ScNiAl2 [Cmcm]
functional: DFT (r2SCAN)
density: 4.15 g/cm³
energy above competing phases: -56 meV/atom
cohesive energy: 4.65 eV/atom
states at Fermi level: 0.40 per eV per atom

CoCs4NiP4 [C2/m, #12]
functional: r2SCAN+rVV10
density: 4.41 g/cm³
energy above competing phases: 41 meV/atom
cohesive energy: 3.26 eV/atom

AsKMn4Se3 [Cmcm, #63]
functional: r2SCAN+rVV10
density: 4.48 g/cm³
energy above competing phases: 31 meV/atom
cohesive energy: 3.76 eV/atom

IrLaPt [P213, #198]
functional: DFT (r2SCAN)
density: 12.23 g/cm³
energy above competing phases: 373 meV/atom
cohesive energy: 6.18 eV/atom
states at Fermi level: 0.74 per eV per atom